Computed values

With rev-vdW-DF2, we obtain for an ordered monolayer of the phosphonic acid C12H27O3P (R-PO(OH)2 → RPO3H* + H*, R = dodecyl, H* on a surface anion) on pristine (1̄11) facet of monoclinic-phase HfO₂ (2.29 molecules per square nanometre, with 1 in the computational cell) (remark: this kind of calculation missed its lab check; protons moved, so the layer isn't quite the equation's product) a monolayer thickness d between the uppermost atoms of the uncoated substrate and of the molecules, neglecting H of 8.4 Å.
With rev-vdW-DF2, we obtain for an ordered monolayer of the amine C10H6F17N (R-NH2 → RNH2*, R = 1H,1H,2H,2H-perfluorodecyl) on bare α-Al₂O₃(0001) slab (2.04 molecules per square nanometre, with 2 in the computational cell) (remark: this kind of calculation missed its lab check) a monolayer thickness d between the uppermost atoms of the uncoated substrate and of the molecules, neglecting H of 9.1 Å.
With rev-vdW-DF2, we obtain for an ordered monolayer of the alkyne C8H6 (R-C≡CH → RCC* + ½ H2, R = phenyl) on clean Mo(110) (3.58 molecules per square nanometre, with 1 in the computational cell) (remark: this kind of calculation missed its lab check) a monolayer thickness d between the uppermost atoms of the uncoated substrate and of the molecules, neglecting H of 5.3 Å.
With rev-vdW-DF2, we obtain for an ordered monolayer of the carboxylic acid C5H10O2 (R-COOH → RCOO* + H*, R = butyl, H* on a surface anion) on pristine (001) facet of monoclinic-phase WO₃ (1.84 molecules per square nanometre, with 1 in the computational cell) (remark: this kind of calculation missed its lab check; protons moved, so the layer isn't quite the equation's product) a monolayer thickness d between the uppermost atoms of the uncoated substrate and of the molecules, neglecting H of 2.3 Å.
Calculations on an ordered monolayer of the thiol C2H6S (R-SH → RS* + ½ H2, R = ethyl) on bare Ag(111) (3.97 molecules per nm², 2 per cell) with rev-vdW-DF2 (remark: this kind of calculation missed its lab check; without the metal adatoms that real thiolates bind) yield a monolayer thickness d between the uppermost atoms of the uncoated substrate and of the molecules, neglecting H of 3.9 Å.
With rev-vdW-DF2, we obtain for an ordered monolayer of the thiol C12H26S (R-SH → RS* + H*, R = dodecyl, H* on a surface anion) on bare rutile SnO2(110) (2.33 molecules per square nanometre, with 1 in the computational cell) (remark: this kind of calculation missed its lab check; sensitive to the slab's thickness) a monolayer thickness d between the uppermost atoms of the uncoated substrate and of the molecules, neglecting H of 7.3 Å.
Calculations on an ordered monolayer of the carboxylic acid C7H6O2 (R-COOH → RCOO* + ½ H2, R = phenyl) on clean Cu(111) (3.64 molecules per square nanometre, with 1 in the computational cell) with rev-vdW-DF2 (remark: this kind of calculation missed its lab check) yield a monolayer thickness d between the uppermost atoms of the uncoated substrate and of the molecules, neglecting H of 6.4 Å.
With rev-vdW-DF2, we obtain for an ordered monolayer of the carboxylic acid C12H22O2 (R-COOH → RCOO* + H*, R = undec-10-enyl, H* on a surface anion) on bare Cu2O(111) (4.84 molecules per nm², 3 per cell) (remark: this kind of calculation missed its lab check; a non-stoichiometric surface may be more stable; not every molecule is bonded to the surface; protons moved, so the layer isn't quite the equation's product; includes a rearrangement of the surface) a monolayer thickness d between the uppermost atoms of the uncoated substrate and of the molecules, neglecting H of 13.6 Å.